## Lu-Ag-Sn compound LuAgSn, (10-10) film, about 8 Å thick, with Li for the outermost Ag
PBEsol results
work function: 3.7 eV

## Pd-Sn compound Pd<sub>5</sub>Sn (space group Cmme, #67)
PET-OMat-S (machine-learned potential) results
volume: 16 Å³/atom